First-principles data

At the r2SCAN level, cubic CaCu₃Ge₄O₁₂ (Im3̄) shows a net spin moment of 0.15 μB per atom.

According to HSE06, a (101̄0)-oriented surface of rhombohedral AgCuF₆ (R3̄) (d_slab = 6.1 Å) has a net spin moment of 0.12 μB per atom.

At the r2SCAN level, the (001) surface of ferberite (FeWO4) (P2/c) (4.9 Å film) shows a net spin moment of 0.67 μB per atom.

At the PBEsol level, a (0 0 1)-oriented surface of cubic MnSb₂ (manganese diantimonide) (Pa3̄) (d_slab = 12.9 Å) shows a net spin moment of 0.76 μB per atom.

At the PBEsol level, rhombohedral Al₅Co₂ (R3̄m) shows a net spin moment of 0.15 μB per atom.

At the PBEsol level, a (1 0 0)-oriented surface of tetragonal Al₄Fe₃ (I4/mmm) (d_slab = 7.4 Å) shows a net spin moment of 0.68 μB per atom.

At the PBEsol level, a (1 1 0)-oriented surface of cubic Nb₂TiV (F4̄3m) (d_slab = 4.5 Å) shows a net spin moment of 0.00 μB per atom.

At the TM level, tetragonal KMoRb₂Se₄ (I4̄2m) shows a net spin moment of 0.12 μB per atom.